First-principles data

Mg2MnPd3 (P-3m1), neutral H interstitial, 36-atom cell by GGA-PBEsol (remark: not the ground state) => largest shift of a host atom 0.147 Å
At2Cl2Cs2Pb (I4/mmm, no. 139), neutral interstitial H atom (H_i), 35-atom supercell by r²SCAN => largest shift of a host atom 0.028 Å
BaTlO6I (P312), neutral O interstitial, 27-atom cell by HSE => largest shift of a host atom 0.258 Å
Au4In9Pd11 (Cmmm, no. 65), neutral Au self-interstitial (Au_i), 48-atom supercell by r²SCAN => largest shift of a host atom 0.332 Å